With r²SCAN, we obtain for the tetragonal pentamolybdenum trisilicide (321) surface a vacuum work function of 4.4 eV. With GGA-PBEsol, we obtain for the Zr5Hf2B4N4 (01-18) surface [#166] a vacuum work function of 3.4 eV. Calculations on the RhYGeO5 (110) surface [#55] with r²SCAN (remark: may be polar) yield a surface formation energy of 1.7 J m⁻². Calculations on Cu2LaKSb2S6 [#31] with r²SCAN+rVV10 yield an atomic volume of 22 Å3/atom. With r²SCAN+U, we obtain for TiV2O4(OH)2 [Pnma] an atomic volume of 9 Å3/atom. With HSE, we obtain for maleevite (BaSi2B2O8) a calculated bandgap energy of 7.5 eV. Calculations on RuAlF6 [#14] with r²SCAN yield a ρ of 4.42 g/cm3 and an E_coh per atom of 4.73 eV/atom. With r²SCAN+U, we obtain for Ni16Si7PoO32 [#8] a formation energy of -1.9 eV/atom. With r²SCAN, we obtain for Ta4Ni2Rh7Pt7 [P4/mmm] a compression modulus of 271 GPa. With r²SCAN+rVV10, we obtain for WSr24Si7O8 [#6] a formation energy of -1.4 eV/atom. Calculations on Hg(HF2)F·H2O [P21/m] with r²SCAN+rVV10 yield a compression modulus of 37 GPa. Calculations on the (100) surface of Ti2Ni4Pd5Zn [P4/mmm] with r²SCAN yield a surface formation energy of 2.1 J m⁻².